crystal, space group, functional, result, lab value
orthorhombic HfTaTi2Si4, #25, DFT-PBEsol, electronic DOS in a window of about ±0.2 eV centered on the Fermi energy 0.545 states/eV per atom, -
delta-TaN, Fm-3m, revPBE, electronic DOS in a window of about ±0.2 eV centered on the Fermi energy 0.387 states/eV per atom; mean magnitude of the group velocity on the Fermi surface 9.904 10⁵ m/s; G_VRH 103.7 GPa; isotropic Young's modulus in the Voigt–Reuss–Hill (VRH) scheme 280.9 GPa; elastic stiffness c11 679.7 GPa; elastic stiffness c12 141.5 GPa, TaN (hcp): Young's modulus 575.6 GPa